Computed values

At the HSE12 level, the (0001) facet of hexagonal CaAu3Zn3 in P63/m (8.4 Å film) shows a computed bandgap energy of 0.00 eV. According to HSE, the (001) facet of orthorhombic CdHgTe2 in Pnma (18.0 Å film) has a computed bandgap energy of 1.52 eV. At the GGA-PBEsol level, the (010) surface of Zr4Co in Ibam (6.3 Å film) shows a computed bandgap energy of 0.00 eV. At the HSE level, the (100) surface of BaMg2Si2 in I4/mmm (13.8 Å film) shows a computed bandgap energy of 0.00 eV. At the HSE level, the (10-11) facet of hexagonal YbHg2 in P6/mmm (10.6 Å film) shows a computed bandgap energy of 0.00 eV. According to MVS, the (11-20) facet of trigonal SrMgAg2Zn2 in P-3m1 (9.0 Å film) has a computed bandgap energy of 0.00 eV. According to r²SCAN, tetragonal EuZn2Sn2 in P4/nmm has a computed bandgap energy of 0.00 eV. According to r²SCAN, the (101) facet of tetragonal Ta4RhCo in P4/mcc (3.9 Å film) has a computed bandgap energy of 0.00 eV. At the vdW-DF3-opt1 level, the (10-10) facet of hexagonal ScTiIr in P-62m (3.8 Å film) shows a computed bandgap energy of 0.00 eV. According to optB88-vdW, tetragonal Ba9Ga4 in I4/m has a computed bandgap energy of 0.00 eV. According to HSE, the (010) facet of monoclinic Sc2GaAlN4 in C2/m (6.1 Å film) has a computed bandgap energy of 2.51 eV. According to HSE, the (11-20) facet of rhombohedral LaScSe2 in R-3m (11.9 Å film) has a computed bandgap energy of 0.00 eV. At the mBEEF level, a sheet of CaOBr in C2/m (2 layers) shows a computed bandgap energy of 3.94 eV. At the HSE level, the (010) facet of monoclinic CsVCl6 in C2/m (17.2 Å film) shows a computed bandgap energy of 1.95 eV. According to rVV10, the (0001) surface of NiSn3 in P63/m (7.9 Å film) has a computed bandgap energy of 0.00 eV. According to HSE, the (11-20) facet of rhombohedral B4P2AsSb in R3m (8.4 Å film) has a computed bandgap energy of 0.90 eV. At the HISS level, tetragonal CsIF in I4/mmm shows a computed bandgap energy of 3.31 eV. According to HSE, monoclinic Ti3Nb2Ru5 in P2/m has a computed bandgap energy of 0.00 eV. According to HSE, the (101) facet of tetragonal FeIn2Se4 in I-42m (5.1 Å film) has a computed bandgap energy of 1.98 eV. According to PBE0, monoclinic Ti2PtS4Se2 in Cm has a computed bandgap energy of 1.70 eV. According to r²SCAN, the (100) facet of monoclinic Zn2Ga2Al3 in C2/m (17.1 Å film) has a computed bandgap energy of 0.00 eV. According to HSE, monoclinic PtPd3Ag2 in P21/m has a computed bandgap energy of 0.00 eV. At the WC level, the (111) facet of cubic YbIn3 in Pm-3m (5.3 Å film) shows a computed bandgap energy of 0.00 eV. At the evGW@r2SCAN level, Cs6AgAuO2 in P-6m2 shows a computed bandgap energy of 2.55 eV.